First-principles data

ZrCa$_2$O$_3$ (Pm) / DFT-r2SCAN / volume: 14.2 A^3/atom
InFe$_3$ (Pm$\bar{3}$m) / DFT-r2SCAN / volume: 13.9 A^3/atom
IrO$_7$N$_2$ (Cmcm) / r2SCAN+rVV10 (remark: the magnetic order is undecided) / largest local moment: 0.05 μB / saturation magnetization: 0.01 T / modulus of the electron spin polarization P(E$_F$): 66 %
TaAl$_2$CaS$_6$ (P2/m) / r2SCAN+rVV10 / largest local moment: 0.37 μB / saturation magnetization: 0.00 T / lowest energy among non-FM spin configurations, referenced to FM: -11 meV per magnetic atom
Al$_3$HfSi (Pmmn) / PET-MAD, harmonic, on a structure that the potential relaxed and DFT didn't / frequency of the softest zone-centre optic mode with a machine-learning interatomic potential (negative when imaginary): 72 1/cm / ML-potential frequency of the top Gamma-point phonon excluding the LO shift: 408 1/cm / lowest phonon frequency at cell-doubling wavevectors from a machine-learning potential (negative if imaginary): 27 1/cm / MLIP minimum phonon frequency ω$_{min}$ (negative if imaginary, otherwise 0): 0 1/cm / maximum phonon frequency (machine-learning potential): 408 1/cm / average phonon frequency from a machine-learning interatomic potential: 232 1/cm
WTaAuTe$_5$ (P2/m) / r2SCAN+rVV10 / heat of formation: -0.19 eV/atom
Pd$_3$CoY$_4$Sb$_4$ (P$\bar{4}$3m), double counting: fixed, bands: pbesol, kelvin: 600 / PBEsol+DMFT at 600 K with a fixed double counting / spectral weight on magnetic ions normalised to the total at the poorer edge of the DMFT energy gap, assigned 0 if there is no gap or a broad band sets it: 0.00 %
Si$_5$C$_2$O$_{14}$ (P$\bar{4}$n2), (001) face / DFT-r2SCAN / specific surface energy: 0.96 J m-2